## trigonal LaMnSbO₆ (P312)
r2SCAN+U results
shear elastic modulus: 61 GPa
modulus of elasticity in tension: 161 GPa